At the r2SCAN+rVV10 level, 1:2 ordered perovskite Ba₃MgTa₂O₉ shows a computed band gap of 3.9 eV.
According to DFT-r2SCAN, CoNiBe₂ [Fm3̄m] has an electrical resistivity due to phonon scattering at room temperature in the direction of highest conductivity, calculated with r²SCAN of 3.40 μΩ cm, a resistivity anisotropy ρ_max/ρ_min (r2SCAN) of 1, a phonon contribution to the resistivity at 77 K (Ziman formula, r2SCAN meta-GGA) of 0.25 μΩ cm, a phonon-limited (1/ρ)(dρ/dT) at room temperature of 0.45 % per K, a τ_Drude (300 K, r2SCAN) of 39.2 fs and an intraband plasma energy at the r2SCAN level of 6.06 eV.
At the r2SCAN+rVV10 level, Ga₂SiF₆ [Fm3̄m] shows a total magnetic moment per atom of 0.0 μB per atom.
At the phonons alone in PBEsol, at 300 K level, Zr₂SnC MAX phase shows an electron mean free path λ (300 K) of 9.6 nm.
According to DFT-r2SCAN, K₂MgPd₂ [P4/nmm] has a ratio of the second-largest to the largest principal plasma energy of 1, an average interband ε2 from 800 to 2500 nm of 6.7, an average C_abs/V of a small sphere in water (λ = 700–1350 nm) of 16.0 μm² per μm³ and an average C_abs/V of a small sphere in water (λ = 400–700 nm) of 56.7 μm² per μm³.
At the HSE06+D3 level, In₃AsSe₂S [Amm2] shows a computed band gap of 1.6 eV.
According to r2SCAN+rVV10, ScNb₂Al [Fm3̄m] has a formation energy from the elements of 0.1 eV per atom.
At the r2SCAN, of the electrons alone, at long wavelengths level, LiRaF₃ [Pm3̄m] shows a birefringence δ of 0.000 and a refractive index n of 1.601.
At the HSE06, on the structure from r2SCAN+rVV10 level, zinc blende InP [F4̄3m] shows an optical dielectric constant ε∞ calculated with HSE06 of 9.07. In the lab, it shows an electronic permittivity of 9.6 (300 K).
According to DFT-r2SCAN, BiZr₃F₁₅ [R3m] has a cell volume per atom of 14 A^3/atom.
According to DFT-PBEsol, PbBi₂S₄ [R3̄m] has an electronic dielectric constant of 14.60, a lowest zone-centre optical mode frequency of 32 cm⁻¹ and a maximum phonon frequency ω_max at Γ (with NAC) of 250 cm⁻¹.
According to time-dependent LDA, NpTcB₄ [Cmmm] has an energy loss at the strongest EEL peak by time-dependent density functional theory of 27.2 eV.
At the DFT-HSE06 level, Li₂HgSnTe₄ [I4̄] shows a cell volume per atom of 34 A^3/atom.
At the a fit to the RPA's screening (on r2SCAN's bands) level, hexagonal GaS shows a reciprocal screening length of 1.22 Å⁻¹.
At the r2SCAN+rVV10 level, HgBr [I4/mmm] shows a ρ_calc of 7.80 g cm⁻³, a formation energy with respect to competing phases of -61 meV/atom and a cohesive energy of 1.60 eV per atom. Experiment gives it a density of 7.51 g/cm³.
According to DFT-PBEsol, Li₇PbSi₂ [Cmmm] has a cell volume per atom of 16 A^3/atom.
At the Boltzmann equation in PET-MAD, on a structure that the potential relaxed and DFT didn't level, Ga₂SiAs₂ [Cm] (temperature: 300, grain: 50) shows a κC/(κP + κC) at room temperature (phonon BTE, ML potential) of 0.0 %, a 4-phonon scattering normalised by total scattering for heat-transporting modes at room temperature (phonon Boltzmann equation, MLFF) of 8 %, a phonon MFP at 50% of cumulative κL at room temperature from the Boltzmann transport equation with an MLIP of 247.5 nm and an average lattice thermal conductivity at room temperature for a grain size of 50 nm (BTE, machine-learning potential) of 6.64 W/m-K.
At the r2SCAN+rVV10 level, InGa₂Se₃ [P1] shows a computed band gap of 1.2 eV.
At the DD-RSH-CAM with spin-orbit coupling level, CdCN₂ [R3m] shows a computed bandgap difference (lowest direct − fundamental, DD-RSH-CAM) of 0.46 eV.
At the r2SCAN+rVV10 level, Te₇O₁₂F₄ [C2/c] shows a cell volume per atom of 15 A^3/atom.
According to DFT-r2SCAN, NaThH₄ [P4/mmm] has a ρ(300 K) for 8 nm × 8 nm wire from r2SCAN of 45.7 μΩ cm.
At the r2SCAN+rVV10 level, CaAu₂Al [P6₃/mmc] shows a formation energy from the elements of -0.7 eV per atom.
At the r2SCAN+rVV10 level, NaPO₃ [P2₁] shows an ε(0) of 7.
According to r2SCAN+rVV10, Li₃AlCl₆ [R3] has a total magnetic moment per atom of 0.0 μB per atom.